Relaxed structures from a DFT study of interstitial O near the interface of SiO2 on Si(001) under 1.5% biaxial tension

They can include metastable forms and reference structures, such as a clean host or a free molecule. Learned potentials proposed many of the starting structures, and made any amorphous part.

A periodic cell (H6O70Si133, charge -2), relaxed in r2SCAN:
209
Lattice="11.0519 0 0 0 11.0519 0 0.5807 0.1501 29.684" pbc="T T T"
O 2.852 8.32 0.146
O 8.448 2.744 0.249
Si 4.451 4.185 0.645
Si 1.691 7.22 0.602
Si 3.98 9.45 0.622
Si 1.31 1.294 0.7
Si 9.295 9.251 0.713
Si 7.354 1.606 0.763
Si 9.561 3.822 0.849
Si 7.585 7.509 0.754
Si 2.866 5.511 1.842
Si 8.445 5.606 1.949
Si 0.093 8.336 1.943
Si 5.669 8.337 1.911
Si 2.865 0.027 1.952
Si 5.758 2.823 2.035
Si 0.052 2.651 2.149
Si 8.424 11.015 2.055
Si 4.298 6.877 3.236
Si 4.292 1.406 3.293
Si 1.512 4.147 3.289
Si 9.864 6.893 3.341
Si 1.475 9.709 3.32
Si 7.082 4.232 3.37
Si 6.954 9.715 3.366
Si 9.78 1.283 3.477
Si 2.904 2.781 4.648
Si 2.903 8.284 4.593
Si 8.41 8.294 4.644
Si 5.625 0.044 4.714
Si 8.424 2.78 4.706
Si 0.169 5.518 4.69
Si 5.645 5.555 4.686
Si 0.144 11.013 4.772
Si 1.529 1.396 6.033
Si 7.026 1.416 6.05
Si 9.83 4.139 6.037
Si 4.276 4.158 6.024
Si 1.551 6.92 6.006
Si 7.041 6.929 6.026
Si 4.248 9.668 6.005
Si 9.781 9.639 6.057
Si 0.149 2.764 7.389
Si 5.654 2.789 7.386
Si 2.909 5.544 7.378
Si 8.429 5.524 7.359
Si 5.649 8.311 7.368
Si 11.192 8.267 7.368
Si 2.888 11.049 7.371
Si 8.416 11.065 7.383
Si 4.27 1.393 8.702
Si 9.809 1.387 8.742
Si 1.534 4.149 8.719
Si 7.054 4.159 8.733
Si 4.29 6.923 8.742
Si 9.82 6.885 8.709
Si 1.503 9.666 8.722
Si 7.021 9.692 8.727
Si 8.421 8.272 10.023
Si 2.923 2.777 10.066
Si 8.428 2.776 10.095
Si 5.683 5.539 10.086
Si 11.196 5.505 10.063
Si 2.89 8.304 10.088
Si 11.194 11.05 10.08
Si 5.633 11.091 10.062
Si 1.553 1.391 11.406
Si 6.995 1.416 11.428
Si 4.313 4.149 11.437
Si 9.833 4.148 11.449
Si 1.527 6.865 11.417
Si 7.072 6.917 11.431
Si 9.778 9.643 11.371
Si 4.261 9.728 11.427
Si 11.152 8.243 12.696
Si 5.653 8.324 12.711
Si 8.355 11.012 12.679
Si 11.227 2.737 12.752
Si 2.951 5.519 12.789
Si 8.445 5.527 12.808
Si 2.895 11.096 12.824
Si 5.687 2.826 12.859
Si 9.719 1.35 13.948
Si 1.513 9.557 14.002
Si 1.571 4.106 14.129
Si 4.289 7.023 14.093
Si 6.988 9.683 14.103
Si 4.316 1.431 14.225
Si 7.139 4.162 14.249
Si 9.816 6.921 14.16
Si 11.047 10.893 15.181
Si 11.244 5.506 15.407
Si 2.716 8.153 15.444
Si 8.69 2.797 15.486
Si 5.83 5.814 15.455
Si 8.387 8.325 15.469
Si 5.696 11.072 15.547
Si 3.135 2.996 15.606
O 1.043 0.886 15.882
Si 4.037 9.692 16.601
Si 7.468 1.204 16.692
Si 4.287 4.7 16.715
Si 9.556 9.901 16.718
Si 10.681 3.879 17.047
Si 6.996 7.221 17.027
Si 0.94 1.96 17.087
O 2.513 2.429 17.055
O 8.508 11.069 17.236
Si 1.528 5.978 17.271
O 3.157 5.71 17.355
H 3.204 10.629 17.415
O 5.13 4.005 17.935
O 6.925 2.025 18.027
O 0.856 4.673 18.005
O 10.161 9.123 18.049
H 9.642 3.787 18.085
Si 5.441 8.648 18.112
O 1.079 7.285 18.169
O 0.497 1.075 18.394
Si 6.447 3.432 18.654
O 7.636 4.545 18.715
O 9.64 6.58 18.76
Si 10.738 7.793 18.793
Si 8.072 6.116 18.895
O 6.057 9.934 18.979
O 4.889 7.627 19.31
Si 11.177 1.161 19.948
O 5.976 3.129 20.17
O 9.566 1.101 20.253
O 11.08 8.253 20.322
O 0.746 2.533 20.521
O 7.806 6.396 20.507
Si 5.792 10.512 20.463
O 4.84 0.763 20.578
O 0.741 10.873 20.652
O 3.368 2.908 20.773
Si 4.679 7.783 20.901
Si 4.852 2.329 20.992
O 1.744 4.971 21.11
O 7.226 10.955 21.058
Si 1.896 3.343 21.3
O 3.148 7.349 21.251
O 5.05 9.32 21.309
Si 11.089 9.554 21.271
Si 8.755 0.25 21.377
O 9.543 9.909 21.624
O 5.621 6.806 21.788
Si 7.107 6.196 21.947
Si 2.435 6.116 22.019
O 7.06 4.638 22.442
O 5.327 2.546 22.54
O 0.818 9.214 22.648
O 8.779 1.109 22.746
O 1.662 2.909 22.846
O 3.586 5.315 22.838
O 1.403 6.701 23.123
O 7.847 7.038 23.134
Si 6.292 3.545 23.371
H 2.117 3.391 23.542
Si 0.709 8.027 23.727
O 10.225 7.689 24.023
Si 8.208 1.275 24.232
O 7.289 2.614 24.258
O 5.395 4.387 24.432
Si 4.015 5.208 24.374
Si 8.739 7.294 24.453
O 7.372 10.975 24.653
O 4.192 6.678 25.02
O 2.796 4.363 25.051
O 1.397 8.488 25.112
O 9.487 1.515 25.209
O 8.817 5.899 25.301
O 8.162 8.524 25.37
O 5.635 8.918 25.435
H 2.839 10.56 25.395
Si 7.062 9.699 25.624
O 0.817 2.76 25.863
Si 4.719 7.749 26.115
Si 2.227 9.442 26.123
Si 10.374 2.274 26.324
Si 2.097 3.644 26.317
O 9.572 3.649 26.704
Si 9.138 5.223 26.737
O 3.422 8.503 26.752
O 3.225 2.7 26.991
O 5.452 4.175 27.127
O 7.041 10.351 27.12
O 5.582 6.873 27.195
O 1.225 10.072 27.243
O 1.671 4.823 27.326
O 10.367 6.072 27.41
O 10.614 1.159 27.495
O 5.441 1.459 27.453
O 7.772 5.352 27.595
Si 4.67 2.864 27.7
Si 6.175 5.478 27.798
Si 6.252 0.242 28.181
Si 11.276 10.902 28.222
Si 0.612 5.588 28.271
O 10.151 9.884 28.817
O 1.425 6.802 28.972
H 7.874 7.417 29.003
O 5.208 10.342 28.982
O 7.328 0.962 29.144
O 4.48 3.183 29.278
O 11.099 4.509 29.321
H 2.428 2.358 29.371
O 5.867 5.42 29.394
O 1.015 0.334 29.541

A periodic cell (H6O70Si133), relaxed in r2SCAN:
209
Lattice="11.0519 0 0 0 11.0519 0 0.5807 0.1501 29.684" pbc="T T T"
O 2.851 8.326 0.15
O 8.451 2.751 0.249
Si 4.449 4.184 0.649
Si 1.689 7.226 0.595
Si 3.981 9.455 0.616
Si 1.312 1.289 0.696
Si 7.582 7.512 0.743
Si 9.294 9.251 0.709
Si 7.358 1.612 0.756
Si 9.567 3.827 0.839
Si 2.862 5.517 1.836
Si 2.871 0.035 1.95
Si 8.446 5.613 1.936
Si 0.093 8.344 1.939
Si 5.669 8.342 1.903
Si 5.763 2.829 2.033
Si 8.426 11.021 2.047
Si 0.054 2.654 2.142
Si 4.293 6.885 3.225
Si 4.293 1.417 3.285
Si 1.507 4.156 3.277
Si 9.86 6.904 3.329
Si 1.473 9.722 3.313
Si 7.083 4.245 3.359
Si 6.951 9.725 3.353
Si 9.777 1.293 3.468
Si 2.901 2.794 4.634
Si 2.898 8.293 4.583
Si 8.406 8.307 4.63
Si 5.623 0.055 4.7
Si 8.422 2.793 4.693
Si 0.165 5.529 4.674
Si 5.643 5.568 4.671
Si 0.142 11.027 4.762
Si 1.522 1.415 6.018
Si 7.022 1.431 6.031
Si 4.272 4.174 6.006
Si 9.825 4.156 6.018
Si 1.542 6.93 5.991
Si 7.036 6.945 6.009
Si 4.243 9.683 5.987
Si 9.775 9.655 6.041
Si 8.426 5.542 7.336
Si 5.644 8.33 7.347
Si 11.187 8.283 7.348
Si 2.882 11.067 7.347
Si 5.649 2.806 7.363
Si 11.193 2.787 7.373
Si 2.904 5.559 7.362
Si 8.41 11.084 7.363
Si 4.26 1.414 8.674
Si 9.799 1.411 8.719
Si 1.521 4.171 8.709
Si 7.051 4.177 8.703
Si 4.283 6.946 8.717
Si 9.813 6.903 8.689
Si 1.498 9.685 8.694
Si 7.013 9.716 8.704
Si 5.619 0.062 10.033
Si 2.91 2.789 10.039
Si 5.681 5.561 10.046
Si 8.413 8.296 9.992
Si 11.187 11.071 10.044
Si 8.416 2.798 10.073
Si 11.191 5.539 10.054
Si 2.885 8.329 10.063
Si 9.77 9.672 11.331
Si 1.543 1.396 11.38
Si 6.97 1.441 11.398
Si 4.3 4.177 11.381
Si 9.82 4.176 11.421
Si 1.52 6.914 11.407
Si 7.06 6.946 11.392
Si 4.249 9.755 11.402
Si 8.321 11.013 12.626
Si 11.229 2.763 12.709
Si 2.957 5.546 12.743
Si 11.139 8.302 12.687
Si 5.658 8.364 12.675
Si 2.894 0.069 12.817
Si 5.629 2.844 12.811
Si 8.441 5.576 12.77
Si 9.733 1.323 13.851
Si 4.338 7.013 14.048
Si 1.454 9.649 14.033
Si 1.613 4.109 14.069
Si 7.043 4.246 14.146
Si 9.813 6.971 14.127
Si 6.997 9.685 14.094
Si 4.283 1.462 14.23
Si 8.48 2.714 15.253
Si 11.315 5.56 15.304
Si 11.004 10.985 15.251
Si 2.865 8.318 15.368
Si 5.828 5.849 15.488
Si 8.387 8.345 15.488
Si 5.689 11.093 15.505
Si 3.105 3.021 15.628
O 0.848 1.127 15.933
Si 9.975 4.059 16.439
Si 7.398 1.215 16.729
Si 4.258 4.731 16.716
Si 1.803 6.687 16.718
Si 4.114 9.771 16.701
Si 9.518 9.94 16.756
O 2.458 2.547 17.112
Si 7.029 7.221 17.076
H 9.078 4.92 17.206
O 3.018 5.702 17.244
Si 0.957 1.967 17.296
O 8.478 11.13 17.258
O 10.923 3.156 17.437
H 3.204 10.694 17.443
O 6.873 2.126 17.981
O 5.094 4.135 17.989
O 1.018 7.324 18
O 10.109 9.149 18.075
Si 5.485 8.639 18.186
O 0.664 0.96 18.515
Si 6.393 3.495 18.71
O 7.623 4.552 18.847
O 9.676 6.594 18.834
Si 10.747 7.822 18.786
Si 8.103 6.122 18.98
O 6.105 9.917 19.035
O 4.863 7.619 19.328
Si 11.233 1.108 20.053
O 5.909 3.103 20.182
O 9.612 1.013 20.265
O 11.224 8.27 20.269
Si 5.828 10.474 20.538
O 4.869 0.717 20.623
O 0.734 2.532 20.557
O 7.836 6.448 20.565
O 3.34 2.818 20.84
O 0.81 10.863 20.801
Si 4.67 7.744 20.94
Si 4.838 2.279 21.053
O 1.767 4.933 21.12
O 7.267 10.908 21.112
O 3.142 7.313 21.279
O 5.072 9.273 21.345
Si 11.156 9.5 21.322
Si 8.809 0.17 21.414
Si 1.889 3.312 21.375
O 9.585 9.811 21.603
O 5.615 6.744 21.782
Si 7.111 6.178 21.993
Si 2.452 6.067 22.06
O 7.085 4.605 22.427
O 5.351 2.512 22.573
O 0.849 9.115 22.693
O 8.872 1.026 22.775
O 3.615 5.262 22.849
O 1.621 2.903 22.91
O 1.417 6.62 23.171
O 7.802 7.024 23.192
Si 6.334 3.517 23.386
H 2.083 3.363 23.62
Si 0.707 7.937 23.784
O 10.213 7.608 24.016
Si 8.26 1.233 24.248
O 7.353 2.581 24.23
O 5.444 4.366 24.442
Si 4.051 5.173 24.393
Si 8.729 7.259 24.497
O 7.403 10.947 24.658
O 4.22 6.653 25.015
O 2.835 4.325 25.065
O 9.522 1.485 25.234
O 1.365 8.399 25.177
O 8.79 5.861 25.33
H 2.799 10.49 25.346
O 8.192 8.507 25.407
O 5.659 8.898 25.428
Si 7.082 9.68 25.639
O 0.83 2.762 25.876
Si 4.742 7.731 26.112
Si 2.223 9.394 26.133
Si 10.397 2.26 26.348
Si 2.112 3.636 26.338
O 9.578 3.623 26.73
O 3.443 8.48 26.748
Si 9.136 5.193 26.765
O 3.223 2.685 27.025
O 5.445 4.172 27.139
O 7.048 10.343 27.128
O 5.609 6.863 27.194
O 1.688 4.835 27.324
O 1.25 10.05 27.263
O 10.367 6.058 27.414
O 10.649 1.151 27.52
O 5.454 1.458 27.452
O 7.779 5.319 27.637
Si 4.675 2.855 27.714
Si 6.181 5.468 27.811
Si 6.258 0.24 28.18
Si 11.297 10.884 28.233
Si 0.621 5.59 28.267
O 10.159 9.874 28.818
O 1.422 6.811 28.971
H 7.871 7.422 28.993
O 5.209 10.347 28.983
O 7.333 0.958 29.149
O 4.491 3.167 29.296
O 11.12 4.508 29.324
H 2.419 2.353 29.362
O 5.857 5.425 29.405
O 1.026 0.304 29.566

A periodic cell (H6O70Si133, charge +1, net moment 1 μB), relaxed in r2SCAN:
209
Lattice="11.0519 0 0 0 11.0519 0 0.5807 0.1501 29.684" pbc="T T T"
O 2.855 8.33 0.152
O 8.459 2.75 0.254
Si 4.453 4.183 0.629
Si 1.691 7.228 0.578
Si 3.987 9.458 0.603
Si 1.314 1.284 0.674
Si 7.363 1.61 0.742
Si 7.583 7.507 0.727
Si 9.294 9.249 0.689
Si 9.576 3.829 0.83
Si 2.867 5.516 1.832
Si 2.873 0.037 1.944
Si 8.445 5.613 1.935
Si 0.093 8.346 1.935
Si 5.675 8.338 1.898
Si 5.763 2.827 2.029
Si 8.432 11.016 2.046
Si 0.068 2.652 2.134
Si 4.294 6.886 3.213
Si 4.296 1.415 3.276
Si 1.512 4.158 3.268
Si 7.082 4.244 3.349
Si 9.861 6.904 3.321
Si 1.476 9.722 3.298
Si 6.954 9.723 3.346
Si 9.781 1.296 3.452
Si 2.904 2.792 4.635
Si 2.9 8.292 4.584
Si 8.409 8.305 4.634
Si 5.625 0.053 4.699
Si 8.423 2.792 4.693
Si 0.168 5.528 4.672
Si 5.645 5.57 4.672
Si 0.144 11.024 4.761
Si 1.522 1.414 6.012
Si 7.022 1.429 6.025
Si 4.273 4.175 5.999
Si 9.826 4.157 6.011
Si 1.542 6.929 5.985
Si 7.036 6.945 6.007
Si 4.244 9.682 5.982
Si 9.777 9.657 6.037
Si 8.428 5.539 7.34
Si 5.651 2.805 7.367
Si 11.193 2.784 7.377
Si 2.904 5.557 7.366
Si 5.643 8.329 7.352
Si 11.19 8.281 7.353
Si 2.883 11.065 7.352
Si 8.409 11.083 7.369
Si 4.258 1.415 8.672
Si 9.796 1.412 8.718
Si 1.519 4.171 8.707
Si 7.049 4.178 8.702
Si 4.279 6.946 8.716
Si 9.811 6.904 8.688
Si 1.498 9.686 8.695
Si 7.01 9.715 8.704
Si 5.617 0.062 10.042
Si 2.909 2.788 10.047
Si 8.411 8.294 9.999
Si 8.414 2.798 10.081
Si 11.19 5.538 10.06
Si 5.68 5.56 10.053
Si 2.883 8.328 10.072
Si 11.185 11.07 10.05
Si 9.766 9.673 11.333
Si 1.54 1.396 11.383
Si 6.965 1.444 11.402
Si 4.297 4.178 11.383
Si 9.816 4.178 11.424
Si 1.516 6.914 11.41
Si 7.056 6.946 11.395
Si 4.245 9.756 11.406
Si 8.317 11.012 12.634
Si 11.226 2.762 12.717
Si 11.135 8.301 12.694
Si 5.655 8.364 12.684
Si 2.89 0.068 12.826
Si 5.625 2.844 12.821
Si 2.954 5.545 12.751
Si 8.437 5.576 12.778
Si 9.725 1.327 13.855
Si 1.448 9.651 14.037
Si 1.607 4.111 14.074
Si 4.331 7.014 14.054
Si 9.807 6.973 14.132
Si 6.992 9.687 14.1
Si 4.276 1.463 14.236
Si 7.036 4.249 14.153
Si 8.472 2.715 15.259
Si 11.309 5.563 15.309
Si 10.999 10.988 15.259
Si 2.86 8.321 15.375
Si 5.822 5.853 15.496
Si 8.382 8.347 15.495
Si 5.683 11.093 15.513
Si 3.101 3.022 15.637
O 0.848 1.131 15.928
Si 9.97 4.06 16.443
Si 7.391 1.216 16.737
Si 4.253 4.733 16.726
Si 1.797 6.689 16.725
Si 4.108 9.772 16.709
Si 9.514 9.941 16.767
O 2.454 2.546 17.115
Si 7.026 7.221 17.081
H 9.07 4.925 17.202
O 3.012 5.704 17.245
Si 0.952 1.965 17.3
O 8.471 11.131 17.259
O 10.92 3.156 17.433
H 3.195 10.697 17.443
O 6.864 2.128 17.983
O 5.092 4.138 17.993
O 1.012 7.328 18.001
O 10.104 9.148 18.08
Si 5.482 8.641 18.195
O 0.654 0.953 18.509
Si 6.389 3.497 18.718
O 7.623 4.551 18.843
O 9.673 6.592 18.83
Si 10.742 7.822 18.795
Si 8.102 6.12 18.986
O 6.102 9.921 19.034
O 4.864 7.616 19.329
Si 11.232 1.103 20.053
O 5.908 3.107 20.188
O 9.612 1.007 20.264
O 11.218 8.267 20.275
O 0.737 2.528 20.548
Si 5.828 10.474 20.543
O 4.873 0.719 20.625
O 7.832 6.448 20.565
O 3.341 2.817 20.843
O 0.813 10.858 20.797
Si 4.668 7.743 20.944
Si 4.837 2.28 21.06
O 1.766 4.931 21.116
O 7.27 10.901 21.114
O 3.14 7.311 21.276
O 5.07 9.272 21.344
Si 11.158 9.499 21.328
Si 8.811 0.169 21.417
Si 1.887 3.31 21.372
O 9.589 9.813 21.614
O 5.614 6.746 21.785
Si 7.109 6.178 21.996
Si 2.451 6.063 22.056
O 7.086 4.606 22.429
O 5.354 2.512 22.579
O 0.856 9.113 22.696
O 8.871 1.033 22.773
O 3.618 5.26 22.844
O 1.613 2.9 22.906
O 1.42 6.614 23.172
O 7.806 7.027 23.189
Si 6.337 3.518 23.389
H 2.074 3.363 23.614
Si 0.714 7.932 23.784
O 10.219 7.606 24.02
Si 8.261 1.237 24.246
O 7.355 2.585 24.237
O 5.446 4.37 24.445
Si 4.054 5.175 24.386
Si 8.734 7.259 24.492
O 7.406 10.948 24.657
O 4.22 6.654 25.012
O 2.838 4.328 25.062
O 9.523 1.483 25.236
O 1.372 8.393 25.18
O 8.79 5.858 25.326
H 2.801 10.491 25.341
O 8.196 8.504 25.407
O 5.663 8.899 25.423
Si 7.087 9.677 25.63
O 0.833 2.761 25.873
Si 4.745 7.733 26.105
Si 2.23 9.392 26.126
Si 10.4 2.261 26.341
Si 2.116 3.634 26.328
O 9.585 3.623 26.735
Si 9.139 5.193 26.757
O 3.451 8.485 26.75
O 3.228 2.683 27.018
O 5.452 4.172 27.138
O 7.055 10.336 27.125
O 5.613 6.866 27.192
O 1.696 4.828 27.327
O 1.258 10.049 27.264
O 5.463 1.46 27.448
O 10.369 6.06 27.411
O 10.655 1.156 27.522
O 7.786 5.321 27.64
Si 4.68 2.855 27.701
Si 6.188 5.471 27.799
Si 6.266 0.239 28.165
Si 11.301 10.884 28.22
Si 0.626 5.592 28.253
O 10.159 9.872 28.807
O 1.427 6.815 28.962
H 7.868 7.414 28.98
O 5.216 10.352 28.981
O 7.34 0.954 29.144
H 2.42 2.341 29.335
O 4.492 3.164 29.289
O 11.128 4.522 29.33
O 5.862 5.427 29.4
O 1.019 0.294 29.57

A periodic cell (H6O70Si133, charge -1, net moment 1 μB), relaxed in r2SCAN:
209
Lattice="11.0519 0 0 0 11.0519 0 0.5807 0.1501 29.684" pbc="T T T"
O 2.852 8.315 0.152
O 8.449 2.74 0.253
Si 4.45 4.179 0.648
Si 1.69 7.214 0.602
Si 3.98 9.445 0.621
Si 1.309 1.283 0.702
Si 9.293 9.244 0.713
Si 7.354 1.601 0.761
Si 9.565 3.816 0.845
Si 7.583 7.501 0.751
Si 2.865 5.507 1.844
Si 8.445 5.6 1.945
Si 0.092 8.331 1.943
Si 5.668 8.331 1.909
Si 2.866 0.021 1.955
Si 5.758 2.817 2.036
Si 0.053 2.646 2.149
Si 8.423 11.01 2.054
Si 4.296 6.872 3.235
Si 4.293 1.401 3.291
Si 1.511 4.143 3.288
Si 9.863 6.888 3.338
Si 1.473 9.704 3.321
Si 7.083 4.228 3.367
Si 6.952 9.71 3.364
Si 9.779 1.279 3.475
Si 2.904 2.775 4.645
Si 2.899 8.277 4.594
Si 8.408 8.289 4.641
Si 5.623 0.038 4.711
Si 8.423 2.775 4.704
Si 0.167 5.512 4.687
Si 5.645 5.55 4.681
Si 0.143 11.008 4.769
Si 1.528 1.391 6.028
Si 7.025 1.411 6.045
Si 9.828 4.134 6.033
Si 4.276 4.153 6.018
Si 1.546 6.911 6.005
Si 7.039 6.925 6.022
Si 4.245 9.663 6.001
Si 9.779 9.635 6.052
Si 0.147 2.758 7.385
Si 5.653 2.785 7.38
Si 2.909 5.536 7.374
Si 8.427 5.519 7.353
Si 5.647 8.307 7.361
Si 11.189 8.263 7.363
Si 2.886 11.046 7.365
Si 8.414 11.06 7.378
Si 4.268 1.389 8.694
Si 9.805 1.383 8.736
Si 1.532 4.14 8.717
Si 7.053 4.154 8.726
Si 4.289 6.92 8.734
Si 9.817 6.88 8.704
Si 1.501 9.663 8.713
Si 7.017 9.688 8.72
Si 8.416 8.269 10.013
Si 2.922 2.768 10.061
Si 8.425 2.773 10.089
Si 5.681 5.535 10.075
Si 11.192 5.498 10.055
Si 2.886 8.3 10.076
Si 11.19 11.043 10.071
Si 5.633 11.09 10.054
Si 1.542 1.386 11.398
Si 6.992 1.414 11.421
Si 4.314 4.141 11.424
Si 9.829 4.146 11.442
Si 1.525 6.861 11.403
Si 7.073 6.909 11.419
Si 9.769 9.641 11.361
Si 4.255 9.725 11.412
Si 11.221 2.734 12.745
Si 11.127 8.217 12.679
Si 5.665 8.336 12.687
Si 8.352 11.012 12.672
Si 5.686 2.826 12.85
Si 2.935 5.499 12.77
Si 8.443 5.523 12.805
Si 2.903 11.103 12.813
Si 9.708 1.358 13.941
Si 4.342 6.959 14.044
Si 1.44 9.594 13.96
Si 1.565 4.097 14.125
Si 6.99 9.681 14.099
Si 4.307 1.445 14.22
Si 7.14 4.157 14.244
Si 9.804 6.916 14.17
Si 11.02 10.92 15.201
Si 2.913 8.353 15.262
Si 11.257 5.511 15.4
Si 8.69 2.804 15.48
Si 5.853 5.804 15.47
Si 8.383 8.335 15.475
Si 5.711 11.101 15.523
Si 3.13 3.004 15.61
O 1.044 0.888 15.892
Si 7.463 1.228 16.698
Si 4.274 4.721 16.71
Si 4.09 9.768 16.666
Si 9.537 9.918 16.73
Si 10.662 3.877 17.035
Si 7.003 7.228 17.038
Si 0.936 1.968 17.095
O 2.508 2.442 17.059
O 8.489 11.087 17.247
O 3.134 5.775 17.283
Si 1.496 5.933 17.308
H 3.176 10.673 17.418
O 6.883 2.06 18.001
O 5.094 4.056 17.959
O 0.847 4.648 18.046
O 10.152 9.139 18.049
H 9.618 3.825 18.067
O 1.068 7.31 18.091
Si 5.466 8.648 18.15
O 0.481 1.095 18.398
Si 6.418 3.46 18.66
O 7.62 4.561 18.704
O 9.648 6.589 18.746
Si 10.741 7.806 18.778
Si 8.079 6.122 18.908
O 6.08 9.936 19.002
O 4.887 7.63 19.322
Si 11.173 1.171 19.962
O 5.964 3.137 20.169
O 9.562 1.108 20.263
O 11.123 8.251 20.294
O 0.745 2.542 20.524
O 7.821 6.398 20.513
Si 5.799 10.519 20.488
O 4.84 0.766 20.572
O 0.744 10.876 20.643
O 3.363 2.908 20.774
Si 4.682 7.783 20.922
Si 4.846 2.331 21
O 1.75 4.976 21.116
O 7.226 10.973 21.084
Si 1.895 3.348 21.313
O 3.153 7.347 21.26
O 5.053 9.322 21.319
Si 11.099 9.549 21.258
Si 8.765 0.241 21.388
O 9.541 9.883 21.572
O 5.635 6.805 21.788
Si 2.44 6.115 22.037
Si 7.119 6.192 21.958
O 7.066 4.631 22.434
O 5.328 2.544 22.54
O 0.813 9.209 22.637
O 8.825 1.066 22.772
O 3.594 5.313 22.847
O 1.661 2.91 22.853
O 1.406 6.705 23.133
O 7.86 7.032 23.139
Si 6.302 3.538 23.371
H 2.115 3.384 23.557
Si 0.711 8.033 23.733
O 10.228 7.695 24.033
Si 8.219 1.257 24.244
O 7.306 2.6 24.237
O 5.409 4.381 24.434
Si 4.023 5.196 24.386
Si 8.745 7.29 24.466
O 7.368 10.966 24.657
O 4.193 6.664 25.034
O 2.807 4.34 25.052
O 1.406 8.51 25.106
O 9.482 1.503 25.235
O 8.824 5.894 25.308
O 8.159 8.517 25.378
O 5.631 8.91 25.437
H 2.853 10.573 25.419
Si 7.057 9.691 25.63
O 0.815 2.754 25.866
Si 4.716 7.744 26.125
Si 2.233 9.45 26.132
Si 10.375 2.27 26.34
Si 2.095 3.637 26.321
O 9.574 3.647 26.716
Si 9.136 5.219 26.746
O 3.419 8.498 26.759
O 3.216 2.695 27.008
O 5.439 4.176 27.134
O 7.036 10.345 27.125
O 5.581 6.874 27.208
O 1.666 4.828 27.314
O 1.226 10.07 27.253
O 10.358 6.072 27.427
O 10.621 1.162 27.517
O 5.441 1.46 27.456
O 7.766 5.344 27.598
Si 4.665 2.86 27.707
Si 6.171 5.475 27.804
Si 6.248 0.24 28.182
Si 11.275 10.897 28.231
Si 0.612 5.584 28.271
O 10.147 9.878 28.82
O 1.426 6.795 28.977
H 7.873 7.409 29.001
O 5.203 10.343 28.986
O 7.326 0.956 29.148
O 4.479 3.175 29.287
O 11.11 4.498 29.322
H 2.425 2.342 29.369
O 5.868 5.414 29.402
O 1.01 0.316 29.561
